hexagonal wurtzite Al₀.₇₅Sc₀.₂₅N with 2.08% anion-site As doping, stress-free, one quasi-random Al36Sc12N47As cell by r2SCAN+rVV10 => effective number of nearest neighbors of Al 3.9, average bond length l_av of Al 1.904 angstrom, effective number of nearest neighbors of Sc 4.0, average bond length l_av of Sc 2.084 angstrom, effective number of nearest neighbors of N 3.8, average bond length l_av of N 1.933 angstrom
the Σ65 (970)[001] symmetric tilt grain boundary in bcc Ta by DFT-r2SCAN (remark: not checked against measurements; may depend on the cell's size) => ideal fracture energy referenced to plain, relaxed crystal surfaces 4.37 J/m2
the aqueous cleavage of the Zr-N bond of Zr(OH)3-NHZr(OH)3 (a cluster model of the oxidised surface of a nitride of Zr) by H2O2 (keeping its O-O bond), 3 further explicit waters, etchant at 1 mol/L, a path on which the metal first binds the new group by LC-ωPBE-D3(BJ)/SMD//B3LYP-D4 (remark: this method missed its lab check; no saddle was found, so a constrained structure stands in for it; includes the metal's uptake of water; the metal may hold too few waters; forms with a further bridge, which can be much lower, were left out) => first transition-state free energy referenced to the reactants at infinite separation (zirconium–oxygen bond formation, 25 °C) -107.4 kJ mol⁻¹, ΔG(isolated reactants → Zr–N cleavage TS4) at 25 °C -99.8 kJ mol⁻¹
amorphous In-Ga-Zn-O (In:Ga:Zn = 2:1:1), O atom (bonded to 1 In, 2 Ga and 1 Zn; 3.55 Å from the defect) at interstitial H (charge -1; as a hydroxyl; nearest metals In at 2.5 Å, Zn at 2.6 Å, Ga at 2.6 Å, In at 2.6 Å and In at 3.0 Å) by DFT-r2SCAN (remark: such values missed their lab check; a learned potential made the glass; it may ionize in a larger cell; metals trap two of the electrons, and in HSE06 such forms are almost never as stable as charge +1; includes a lasting rearrangement of the glass) => ¹⁷O QCC (C_Q) 3.29 MHz, electric-field-gradient (EFG) asymmetry η 0.76
amorphous HfO₂ film surface with an areal OH density of 6.7/nm², reaction O-H* + HfI4 → O-HfI3* + HI at a full inhibitor layer of bis(dimethylamino)dimethylsilane (bound by SiMe2(NMe2)2 + H* → SiC4H12N* + C2H7N; 1.7 per nm²), 1.19 nm² cell by ωB97M-V//r2SCAN+rVV10 (remark: not checked against measurements; includes a rearrangement of the surface; one patch of a glass that a learned potential made; other bonds change too) => ΔE_r for non-interacting reactants going to non-interacting products -2.92 eV
amorphous In-Ga-Zn oxide (In:Ga:Zn = 2:2:1), O atom (bonded to 3 In and 1 Ga at 1.99 to 2.58 Å), defect-free, quenched sample 5 by DFT-r2SCAN (remark: such values missed their lab check; a learned potential made the glass) => ¹⁷O QCC (C_Q) 3.28 MHz, electric-field-gradient (EFG) asymmetry η 0.70
α-cristobalite SiO2(101) with 4.9 NH2 per nm², band of the wag of NH2 bonded to Hf and Si (one mode per cell) at the reacting site after the step N-H* + Hf(NEtMe)4 → N-Hf(NEtMe)3* + HNEtMe, 1.6 nm² cell by r2SCAN+rVV10 (remark: one of several forms of this termination; the product may have lower forms) => assigned motion's contribution to the vibrational band 60 %
zinc-blende-type ZnO alloyed with Sc, with cation-site fractions of 4.17% Sc and 2.08% compensating vacancies, stress-free, one quasi-random Zn45Sc2O48 cell by r2SCAN+rVV10 => Q_Bader(Zn), mean 1.28 e, Q_Bader(Sc), mean 2.01 e, Q_Bader(O), mean -1.28 e
the aqueous cleavage of the In-P bond of InCl2(H2O)-PH2 (a cluster model of InP) by OH⁻, 3 further explicit waters, etchant at 1 mol/L, hydrolysis by ωB97M-V/C-PCM//B3LYP-D4 (remark: this method missed its lab check; the metal has fewer neighbors than in many solids, so may react far more easily than its film; the metal may hold too few waters; ωB97M-V's barriers on metals are below measured ones) => Gibbs free energy of activation ΔG‡ at 25 °C for the greatest climb from the reactants or any previously reached minimum 97.3 kJ mol⁻¹, per-bond log10 TST rate (rate in s⁻¹) for 1 M etchant at T = 25 °C -4.2
ferroelectric LiTaO3 (R3c), S on O's site, with the pure elements as reservoirs by DFT-HSE06 (remark: not checked against measurements) => formation energy ΔE_f with the Fermi level at the center of the bandgap 4.51 eV, favoured charge state with the Fermi energy at the middle of the band gap 0.00 e, energy of formation for net charge +4 with the electron chemical potential at the VBM -5.58 eV, energy of formation for net charge +2 with the electron chemical potential at the VBM -0.89 eV, energy of formation for net charge 0 with the electron chemical potential at the VBM 4.51 eV
amorphous indium gallium oxide with an atomic In:Ga ratio of 1:1, 12 O atoms (those within 4 Å of the defect) at an O vacancy holding one H (charge +1; as H on metal; the missing O was bonded to 3 In; nearest metals In at 2.0 Å, In at 2.1 Å, In at 2.5 Å, Ga at 3.2 Å and In at 3.5 Å) by DFT-r2SCAN (remark: not checked against measurements; a learned potential made the glass; without the cell's charged background, about 0.2 eV higher per unit of positive charge) => mean initial-state O 1s core-level shift (CLS) in binding energy vs. the same atoms without the defect 0.21 eV
polar orthorhombic ZrO₂ (space group Pca2_1) with 12.5% of the cations replaced by Sc and 12.5% by Ta, stress-free, one quasi-random Zr24Sc4Ta4O64 cell by r2SCAN+rVV10 => effective number of nearest neighbors of O 3.3, average bond length l_av of O 2.126 angstrom
Pd2Si (P-62m), O trapped at a vacancy of Pd, the lowest of the inequivalent Pd sites, O next to 2 Si by DFT-r2SCAN => energy quantum of the softest of the three localised oxygen vibrations with the host held fixed 29 meV, O vibrational energy ħω (middle of three modes, frozen host lattice) 48 meV, ħω_max of the three O modes (fixed host) 77 meV
silicon (100) surface in the 2×1 reconstruction with one hydrogen atom bonded to each dimer atom, surface Si atom (bonded to H and 2 Si, and to Cl of the adsorbate; level with the adsorbate-free surface's top heavy atom) beside reacted InCl3 (inserted into a surface Si-Si bond), coverage 0.85 per nm² by PBEsol ΔSCF on r2SCAN+rVV10 geometries (remark: its lab check passed, but had no case like this; other products may be lower) => Si 2p3/2 core-level binding energy (CLBE, from the surface's pre-adsorption vacuum level, aligned to one measured peak) 105.12 eV, ΔE_B(Si 2p3/2) relative to the substrate line 1.13 eV
V_O–N complex (2 N in place of 2 O next to the vacancy) near the a-SiO₂/a-InGaZnO₄ interface in model 2, 0.5 Å into the amorphous InGaZnO4 from interface 2 by DFT-HSE06 (remark: one site in one model; one charge is only metastable; the defect moves or rebonds away from this site; includes a wider rearrangement of the stack; this method missed its lab check) => (0/-1) charge transition level above the VBM of amorphous InGaZnO₄ 5.10 eV
CuCl₂ in its bulk form (C2/m), etch reaction CuCl2(s) + PMe3(g) → CuCl2(PMe3)(g) by r2SCAN+rVV10 => overall reaction energy, normalized per atom removed 0.05 eV